Computed values

Crystal & Space group & Functional & Remark & Result \\
\hline
Al2Ca3As4 & Pnnm & r2SCAN shifted to the HSE06 gap & - & calculated absorption onset energy minus bandgap 0.34 eV; direct absorption edge (α = 10 μm⁻¹) 3.06 eV; coefficient of direct absorption for 589 nm light 2.0 per μm; ideal solar cell efficiency η (thickness L = 0.5 μm, direct absorption) 19.4 % \\
Mo4LuNa5O16 & I4_1/a & r²SCAN & - & stiffness matrix element C16 -7.6 GPa \\
SnNi3Ca2Ge & Pmma & r²SCAN & - & CIELAB lightness L* 79; a* coordinate in CIELAB color space -2; b* 5; metric chroma C*_ab 5 \\
In2Au4Mg2Ba3 & P-3m1 & r²SCAN & - & interband imaginary permittivity ε″ at 0.5 eV 57; interband imaginary permittivity ε″ at 0.75 eV 36; interband imaginary permittivity ε″ at 1 eV 29; interband imaginary permittivity ε″ at 1.25 eV 23; interband imaginary permittivity ε″ at 1.5 eV 19; interband imaginary permittivity ε″ at 2 eV 14 \\
gittinsite (ZrCaSi2O7) & - & r²SCAN & - & occupation n_4d per Zr atom 1.7; centroid of the occupied Zr 4d PDOS (E_VBM = 0) -3.21 eV; occupation n_3p per Si atom 0.9; centroid of the occupied Si 3p PDOS (E_VBM = 0) -3.93 eV; occupation n_2p per O atom 5.1; centroid of the occupied O 2p PDOS (E_VBM = 0) -2.26 eV \\
Tl2Rb3O4 & C2/c & r²SCAN & - & resistivity × MFP, worst axis 468 ×10⁻¹⁶ Ω m² \\
Mg14CoCrO16 & P4/mmm & r2SCAN+U & - & magnetic moment at the Co site 2.20 μ_B; magnetic moment at the Cr site 2.84 μ_B \\
GeTe2 & I-42d & r2SCAN+rVV10 & - & first-order pressure coefficient of the electronic gap -388 meV/GPa; calculated volumetric deformation potential of the energy gap 5.06 eV; calculated volume deformation potential of the minimum direct band gap 6.43 eV; bulk modulus 13.0 GPa \\
Sn2Ti6N & Fm-3m & r²SCAN & - & mean Bader effective charge Q_B of Ti 0.91 e; mean Bader effective charge Q_B of Sn -1.72 e; mean Bader effective charge Q_B of N -1.99 e \\
RhSr2F7 & P2_1/c & HSE06 & - & calculated min. direct gap 4.53 eV; calculated SOC-corrected band gap 4.45 eV \\
AuMg3Ba & P2_1/m & r²SCAN & - & electric field gradient V_zz at Ba -4.98 ×10²¹ V/m²; quadrupole asymmetry parameter for barium 0.07; size of the Ba NMR quadrupolar coupling C_Q 28.4 MHz; Ba NQR frequency ν_NQR (highest line) 14.2 MHz \\
Rh6Ti3Zr & P2_1/m & r²SCAN & - & resistivity × MFP, worst axis 25.0 ×10⁻¹⁶ Ω m² \\
Li3SbSe4 & I-42m & r2SCAN+rVV10 shifted to the HSE06 gap & - & n_o(589 nm) 2.52; n (E ∥ c, λ = 589 nm) 2.61 \\
AgNiBa6 & P-31c & r²SCAN & metallic, and in good metals electrons carry most of the heat & B/G 1.89; longitudinal wave velocity 2.26 km s⁻¹; transverse sound velocity 1.26 km s⁻¹; mean sound speed 1.40 km s⁻¹; Debye temp. 112 K; κ_ph,min 0.19 W/(m K) \\
YRh2Ir3 & P6/mmm & r²SCAN & - & occupation n_4d per Y atom 1.9; centre of gravity of the occupied Y 4d states with respect to the Fermi energy -2.66 eV; occupation n_4d per Rh atom 8.3; centre of gravity of the occupied Rh 4d states with respect to the Fermi energy -2.60 eV; occupation n_5d per Ir atom 7.9; centre of gravity of the occupied Ir 5d states with respect to the Fermi energy -3.16 eV \\
GaInSc4O & Cmcm & r²SCAN & - & abs. cross section per particle volume (small sphere in water, 400–700 nm) 20 μm²/μm³; abs. cross section per particle volume (small sphere in water, 700–1350 nm) 5.1 μm²/μm³ \\